Relaxed structures from a DFT study of one Br atom on free-standing graphene with a divacancy whose 4 rim atoms are replaced by N and O in turn

They can include metastable forms, forms that only their symmetry keeps from distorting, and reference structures, such as a clean host or a free molecule. Many lattices were held, and may come from another functional. Learned potentials proposed many of the starting structures, and made any amorphous part.

A sheet (1 Br, 66 C, 2 N and 2 O atoms, net moment 1 μB), relaxed in r2SCAN+rVV10:
71
Lattice="14.7365 0 0 -7.3683 12.7622 0 0 0 14" pbc="T T F"
O -0.574 1.854 5.649
C 9.23 0.342 5.69
C 11.739 0.274 5.672
N 1.843 0.413 5.744
C 4.275 0.373 5.715
C 6.75 0.354 5.701
C 11.756 1.732 5.684
C 4.293 1.785 5.734
C 6.766 1.771 5.711
C 9.249 1.759 5.698
C 5.535 2.485 5.726
C 8.009 2.47 5.708
C 10.503 2.45 5.698
C 12.951 2.497 5.71
C -1.823 3.901 5.735
C 5.53 3.897 5.729
C 7.997 3.888 5.711
C 10.467 3.876 5.711
C -0.601 4.627 5.72
C 4.295 4.606 5.738
C 6.762 4.6 5.717
C 9.228 4.592 5.709
C 11.678 4.602 5.722
C -3.072 6.027 5.705
C -0.619 6.043 5.69
C 1.834 6.034 5.708
C 4.293 6.025 5.716
C 6.753 6.015 5.709
C 9.216 6.012 5.705
C 0.606 6.747 5.692
C 3.064 6.737 5.703
C 5.521 6.727 5.705
C 7.98 6.723 5.7
C 10.435 6.734 5.698
C -1.853 6.75 5.688
C 5.511 8.141 5.69
C 7.969 8.134 5.687
C -4.313 8.159 5.686
C -1.865 8.171 5.681
C 0.598 8.163 5.683
C 3.058 8.151 5.689
C -3.102 8.886 5.681
C -0.634 8.874 5.679
C 1.829 8.864 5.683
C 4.289 8.852 5.685
C 6.739 8.854 5.681
C 9.185 8.859 5.68
C -5.587 10.268 5.672
C -3.137 10.312 5.681
C -0.644 10.292 5.681
C 1.829 10.277 5.681
C 4.299 10.266 5.676
C 6.748 10.252 5.667
O 7.94 10.918 5.656
C -4.391 11.032 5.68
C -1.884 11.003 5.686
C 0.598 10.991 5.683
C 3.07 10.975 5.678
C 5.52 11.013 5.666
C -1.862 12.419 5.7
C 0.616 12.408 5.69
C 3.09 12.386 5.681
N 5.526 12.356 5.655
C -4.366 12.486 5.706
C 1.856 1.734 5.8
C 3.064 2.491 5.77
C 0.615 3.928 5.78
C 3.069 3.907 5.765
C 1.84 4.62 5.751
C 0.586 2.499 5.97
Br 0.539 2.441 8.351

A sheet (1 Br, 66 C, 2 N and 2 O atoms, net moment 1 μB), relaxed in r2SCAN+rVV10:
71
Lattice="14.7365 0 0 -7.3683 12.7622 0 0 0 14" pbc="T T F"
O 7.931 10.917 5.63
N 5.515 12.362 5.645
C 9.217 0.344 5.704
C 11.729 0.276 5.677
N 1.824 0.409 5.657
C 4.261 0.38 5.699
C 6.736 0.359 5.708
C 11.747 1.735 5.687
O -0.587 1.849 5.681
C 1.829 1.757 5.688
C 4.281 1.792 5.717
C 6.753 1.775 5.715
C 9.238 1.764 5.704
C 0.604 2.512 5.69
C 3.05 2.5 5.72
C 5.522 2.489 5.722
C 7.999 2.475 5.712
C 10.49 2.454 5.699
C 12.941 2.494 5.693
C -1.833 3.907 5.706
C 0.613 3.91 5.713
C 3.061 3.913 5.73
C 5.522 3.904 5.728
C 7.988 3.893 5.716
C 10.454 3.879 5.706
C -0.618 4.629 5.714
C 1.84 4.622 5.727
C 4.293 4.614 5.733
C 6.753 4.607 5.723
C 9.217 4.595 5.712
C 11.666 4.606 5.708
C -3.082 6.03 5.709
C -0.63 6.04 5.718
C 1.827 6.037 5.729
C 4.286 6.029 5.732
C 6.744 6.02 5.721
C 9.206 6.018 5.71
C 0.597 6.749 5.723
C 3.056 6.741 5.731
C 5.514 6.733 5.725
C 7.972 6.729 5.711
C 10.423 6.74 5.706
C -1.865 6.751 5.711
C 5.502 8.148 5.715
C 7.96 8.141 5.697
C -4.325 8.163 5.698
C -1.877 8.175 5.706
C 0.588 8.163 5.719
C 3.049 8.156 5.725
C -3.113 8.89 5.696
C -0.647 8.877 5.71
C 1.819 8.865 5.72
C 4.281 8.857 5.716
C 6.729 8.86 5.695
C 9.175 8.863 5.687
C -5.599 10.275 5.665
C -3.149 10.316 5.686
C -0.658 10.294 5.706
C 1.817 10.28 5.712
C 4.291 10.27 5.701
C 6.742 10.259 5.665
C -4.404 11.036 5.667
C -1.897 11.005 5.696
C 0.587 10.994 5.709
C 3.059 10.978 5.704
C 5.511 11.018 5.67
C -1.878 12.425 5.7
C 0.605 12.411 5.707
C 3.078 12.389 5.699
C -4.386 12.491 5.675
Br -6.517 12.52 8.37

A sheet (1 Br, 66 C, 2 N and 2 O atoms, net moment 1 μB), relaxed in r2SCAN+rVV10:
71
Lattice="14.7365 0 0 -7.3683 12.7622 0 0 0 14" pbc="T T F"
N 1.84 0.404 5.647
O -0.574 1.848 5.638
C 9.233 0.34 5.709
C 11.743 0.274 5.681
C 4.277 0.377 5.707
C 6.751 0.354 5.717
C 1.844 1.748 5.675
C 11.76 1.729 5.678
C 4.296 1.788 5.712
C 6.768 1.772 5.718
C 9.253 1.76 5.706
C 10.505 2.449 5.697
C 0.614 2.507 5.671
C 3.064 2.495 5.708
C 5.538 2.485 5.72
C 8.013 2.471 5.715
C 12.955 2.49 5.676
C -1.819 3.903 5.699
C 0.626 3.905 5.703
C 3.075 3.908 5.722
C 5.537 3.9 5.726
C 8.002 3.888 5.719
C 10.469 3.875 5.707
C -0.605 4.625 5.708
C 1.853 4.618 5.722
C 4.307 4.61 5.73
C 6.768 4.602 5.725
C 9.232 4.59 5.717
C 11.68 4.602 5.71
C -3.068 6.026 5.717
C -0.617 6.036 5.721
C 1.841 6.032 5.731
C 4.3 6.024 5.734
C 6.758 6.016 5.727
C 9.221 6.014 5.72
C -1.851 6.747 5.721
C 0.611 6.745 5.729
C 3.069 6.736 5.735
C 5.528 6.728 5.731
C 7.986 6.725 5.722
C 10.437 6.735 5.718
C 5.516 8.143 5.726
C 7.974 8.136 5.716
C -4.311 8.159 5.716
C -1.862 8.17 5.722
C 0.602 8.159 5.731
C 3.062 8.151 5.734
C -3.099 8.886 5.716
C -0.633 8.872 5.725
C 1.833 8.861 5.732
C 4.294 8.853 5.729
C 6.742 8.855 5.711
C 9.188 8.858 5.71
C -5.586 10.271 5.695
C -3.135 10.312 5.707
C -0.643 10.291 5.722
C 1.833 10.276 5.727
C 4.305 10.265 5.717
C 6.752 10.253 5.686
O 7.942 10.916 5.675
C -4.392 11.031 5.692
C -1.883 11.001 5.713
C 0.602 10.99 5.723
C 3.074 10.973 5.719
C 5.526 11.009 5.685
C -1.863 12.421 5.714
C 0.62 12.407 5.717
C 3.094 12.385 5.705
N 5.532 12.356 5.656
C -4.375 12.49 5.682
Br 14.052 0.174 8.362

A sheet (1 Br, 66 C, 2 N and 2 O atoms, net moment 1 μB), relaxed in r2SCAN+rVV10:
71
Lattice="14.7365 0 0 -7.3683 12.7622 0 0 0 14" pbc="T T F"
N 1.838 0.406 5.639
N 5.53 12.356 5.641
C 9.232 0.34 5.72
C 11.744 0.272 5.683
C 4.275 0.378 5.714
C 6.75 0.355 5.727
C 11.761 1.729 5.689
O -0.573 1.847 5.658
C 1.844 1.751 5.677
C 4.295 1.789 5.722
C 6.768 1.772 5.73
C 9.253 1.76 5.719
C 10.505 2.449 5.71
C 0.616 2.508 5.679
C 3.064 2.496 5.718
C 5.537 2.486 5.733
C 8.013 2.471 5.728
C 12.956 2.49 5.691
C -1.819 3.903 5.713
C 0.626 3.906 5.714
C 3.074 3.909 5.735
C 5.536 3.901 5.74
C 8.002 3.889 5.732
C 10.469 3.875 5.721
C -0.605 4.625 5.72
C 1.853 4.619 5.732
C 4.306 4.611 5.743
C 6.767 4.603 5.739
C 9.232 4.591 5.729
C 11.68 4.603 5.722
C -3.068 6.026 5.728
C -0.617 6.037 5.731
C 1.84 6.033 5.741
C 4.299 6.025 5.746
C 6.757 6.017 5.739
C 9.22 6.014 5.731
C -1.852 6.748 5.73
C 0.61 6.746 5.738
C 3.068 6.737 5.746
C 5.528 6.729 5.741
C 7.985 6.725 5.732
C 10.436 6.736 5.728
C 5.515 8.144 5.732
C 7.973 8.137 5.72
C -4.312 8.16 5.722
C -1.864 8.172 5.729
C 0.601 8.16 5.738
C 3.061 8.152 5.743
C -3.101 8.887 5.72
C -0.634 8.873 5.731
C 1.832 8.862 5.739
C 4.293 8.853 5.735
C 6.742 8.856 5.713
C 9.186 8.86 5.713
C -5.588 10.273 5.69
C -3.137 10.313 5.71
C -0.645 10.291 5.728
C 1.831 10.276 5.732
C 4.304 10.266 5.718
C 6.752 10.254 5.679
O 7.941 10.917 5.658
C -4.393 11.033 5.689
C -1.885 11.002 5.718
C 0.601 10.99 5.73
C 3.073 10.974 5.722
C 5.524 11.011 5.677
C -1.864 12.422 5.721
C 0.619 12.407 5.727
C 3.093 12.385 5.714
C -4.376 12.491 5.682
Br 14.649 0.01 8.361

A sheet (1 Br, 66 C, 2 N and 2 O atoms, net moment 1 μB), relaxed in r2SCAN+rVV10:
71
Lattice="14.7365 0 0 -7.3683 12.7622 0 0 0 14" pbc="T T F"
O 1.39 2.887 5.527
Br 13.776 1.448 6.415
C 1.139 2.719 6.719
N 1.935 0.428 7.494
C 2.007 1.744 7.498
C 0.654 3.941 7.505
C 12.696 2.437 7.594
C -0.62 4.557 7.636
C -1.896 3.839 7.706
C 1.826 4.62 7.92
C -0.649 5.978 7.915
C -4.358 12.471 7.929
C 3.108 2.485 7.992
C 11.64 4.562 8.036
C -1.882 6.702 8.022
C 11.617 1.713 8.11
C 3.066 3.904 8.066
C -3.108 5.992 8.074
C 1.803 6.016 8.125
C 0.565 6.706 8.065
C -1.897 8.128 8.111
C -3.134 8.856 8.136
C -3.167 10.287 8.137
C -4.417 11.02 8.065
C 4.259 0.352 8.162
C 4.293 1.768 8.214
C 10.417 3.862 8.235
C 10.402 6.711 8.182
C -4.348 8.139 8.167
C 0.554 8.124 8.191
C -0.672 8.838 8.175
C 9.152 8.854 8.218
C -5.616 10.265 8.16
O 7.911 10.931 8.245
C -1.917 10.975 8.215
C 11.645 0.257 8.294
C 10.411 2.441 8.322
C 4.267 4.598 8.295
C 9.188 4.585 8.339
C 4.26 6.019 8.343
C 9.178 6.003 8.291
C 3.028 6.72 8.291
C 3.018 8.132 8.34
C 7.934 8.136 8.314
C 1.781 8.83 8.307
C -0.683 10.257 8.254
C 6.711 10.265 8.338
C 0.551 10.959 8.349
C -1.893 12.39 8.284
C 6.706 0.33 8.4
C 9.166 0.321 8.431
C 6.726 1.751 8.447
C 5.511 2.472 8.384
C 5.499 3.886 8.397
C 7.958 3.88 8.44
C 6.727 4.595 8.438
C 6.719 6.012 8.408
C 5.486 6.725 8.398
C 7.945 6.722 8.351
C 5.475 8.141 8.392
C 4.248 8.842 8.385
C 6.704 8.862 8.358
C 1.779 10.244 8.369
C 4.253 10.256 8.393
C 3.016 10.949 8.404
C 5.473 11.018 8.379
C 0.564 12.379 8.412
C 3.019 12.361 8.392
N 5.448 12.367 8.352
C 9.18 1.741 8.452
C 7.957 2.458 8.473

A sheet (1 Br, 66 C, 2 N and 2 O atoms, net moment 1 μB), relaxed in r2SCAN+rVV10:
71
Lattice="14.7365 0 0 -7.3683 12.7622 0 0 0 14" pbc="T T F"
Br 12.858 2.557 5.524
C 12.969 2.502 8.349
C 11.744 0.284 8.392
N 1.845 0.418 8.421
C 4.281 0.389 8.39
C 6.754 0.365 8.381
C 9.236 0.351 8.381
C 11.759 1.736 8.386
C 1.848 1.762 8.404
C 4.3 1.799 8.381
C 6.773 1.783 8.378
C 9.258 1.769 8.386
C 0.617 2.522 8.407
C 3.069 2.507 8.381
C 5.543 2.497 8.374
C 8.019 2.481 8.38
C 10.511 2.457 8.392
C -1.811 3.922 8.395
C 0.628 3.917 8.388
C 3.079 3.921 8.369
C 5.542 3.911 8.369
C 8.008 3.898 8.377
C 10.477 3.886 8.388
C -0.603 4.637 8.411
C 1.856 4.629 8.372
C 4.311 4.622 8.366
C 6.774 4.612 8.371
C 9.242 4.6 8.383
C 11.687 4.615 8.396
C -3.063 6.036 8.399
C 1.844 6.043 8.375
C 4.304 6.035 8.365
C 6.763 6.027 8.37
C 9.227 6.024 8.384
C -0.613 6.051 8.405
C 3.072 6.746 8.369
C 5.533 6.739 8.367
C 7.992 6.735 8.377
C 10.442 6.745 8.392
C -1.846 6.759 8.401
C 0.613 6.757 8.39
C 7.979 8.146 8.381
C -4.306 8.17 8.393
C -1.859 8.182 8.396
C 0.604 8.17 8.385
C 3.065 8.162 8.372
C 5.52 8.154 8.37
C -3.095 8.898 8.396
C -0.63 8.884 8.391
C 1.836 8.872 8.377
C 4.296 8.864 8.371
C 6.747 8.865 8.378
C 9.193 8.869 8.39
C -5.579 10.281 8.396
C -3.131 10.323 8.397
C -0.641 10.302 8.388
C 1.834 10.286 8.378
C 4.305 10.276 8.377
C 6.756 10.264 8.386
O 7.947 10.927 8.397
C -4.387 11.042 8.402
C -1.879 11.013 8.392
C 0.604 11.001 8.382
C 3.075 10.984 8.379
C 5.526 11.025 8.387
C -1.858 12.433 8.387
C 0.622 12.417 8.381
C 3.094 12.395 8.383
N 5.531 12.366 8.399
C -4.37 12.503 8.405
O -0.573 1.864 8.476

A sheet (66 C, 2 N and 2 O atoms), relaxed in r2SCAN+rVV10:
70
Lattice="14.7365 0 0 -7.3683 12.7622 0 0 0 14" pbc="T T F"
C 9.228 0.34 6.999
C 11.74 0.271 7
N 1.838 0.404 6.999
C 4.276 0.378 6.999
C 6.746 0.355 6.999
C 11.757 1.731 6.999
O -0.578 1.841 6.998
C 1.842 1.753 6.999
C 4.295 1.789 6.999
C 6.764 1.772 6.998
C 9.248 1.762 6.999
C 0.617 2.509 6.999
C 3.063 2.498 6.999
C 5.535 2.487 6.998
C 8.01 2.473 6.999
C 10.498 2.451 6.999
C 12.947 2.489 6.999
C -1.822 3.903 6.999
C 0.625 3.905 7
C 3.073 3.91 6.999
C 5.534 3.903 6.998
C 7.999 3.89 6.999
C 10.464 3.876 6.999
C -0.609 4.625 6.999
C 1.851 4.618 6.999
C 4.305 4.612 6.999
C 6.764 4.605 6.999
C 9.227 4.591 6.999
C 11.676 4.603 6.999
C -3.071 6.026 7
C -0.62 6.035 7
C 1.838 6.033 6.999
C 4.297 6.026 6.999
C 6.754 6.017 6.999
C 9.217 6.016 6.999
C -1.855 6.746 7
C 0.608 6.745 7
C 3.065 6.736 6.999
C 5.525 6.729 6.999
C 7.982 6.727 7
C 10.433 6.736 7
C 3.057 8.15 7
C 5.511 8.144 7
C 7.971 8.137 7
C -4.314 8.159 7
C -1.865 8.17 7
C 0.599 8.157 7
C -3.102 8.886 7
C -0.637 8.872 7
C 1.828 8.859 7
C 4.29 8.852 7
C 6.737 8.857 7.001
C 9.184 8.859 7.001
C -5.585 10.273 7.001
C -3.135 10.311 7
C -0.648 10.289 7
C 1.827 10.275 7
C 4.299 10.264 7
C 6.745 10.253 7.001
O 7.94 10.921 7.002
C -4.395 11.03 7
C -1.886 11 7
C 0.598 10.989 6.999
C 3.068 10.973 7
C 5.52 11.009 7.001
C -1.866 12.422 6.999
C 0.616 12.407 6.999
C 3.087 12.384 7
N 5.524 12.358 7.001
C -4.378 12.491 7
